Calculated properties

HSE06 on r²SCAN geometries run on amorphous InGaZnO4, Zn atom (bonded to 4 O; 3.96 Å from the defect) at an O vacancy holding one H (charge +1; as H on metal; the missing O was bonded to 1 In, 1 Ga and 1 Zn; nearest metals Ga at 2.0 Å, Zn at 2.0 Å, In at 2.5 Å, Zn at 3.2 Å and In at 3.4 Å) (remark: such values missed their lab check; a learned potential made the glass; the sign means little, as η is near 1) finished: quadrupole coupling C_Q of ⁶⁷Zn = -21.4 MHz